Pd4Sr2Sb3 [Cmce, No. 64]
functional: r2SCAN
resistivity times mean free path along worst axis: 30.4 ×10⁻¹⁶ Ω m²

ZnTe [Cmcm, No. 63]
functional: r2SCAN+rVV10
resistivity times mean free path along worst axis: 55.5 ×10⁻¹⁶ Ω m²

WP [P-6m2, No. 187]
functional: r2SCAN
resistivity times mean free path along worst axis: 12.3 ×10⁻¹⁶ Ω m²

ZnAg4Y5 [P4/mmm, No. 123]
functional: r2SCAN
resistivity times mean free path along worst axis: 20.0 ×10⁻¹⁶ Ω m²

Pd7Mg3P2 [Cmmm, No. 65]
functional: r2SCAN
resistivity times mean free path along worst axis: 20.4 ×10⁻¹⁶ Ω m²

Cu2NiTe4 [Imma]
functional: r2SCAN
resistivity times mean free path along worst axis: 15.9 ×10⁻¹⁶ Ω m²
spin polarisation of current: 9 %

Al2Zn15Ba2 [R-3m, No. 166]
functional: r2SCAN
resistivity times mean free path along worst axis: 34.1 ×10⁻¹⁶ Ω m²

Ti5MgN6 [C2/m, No. 12]
functional: r2SCAN
resistivity times mean free path along worst axis: 15.7 ×10⁻¹⁶ Ω m²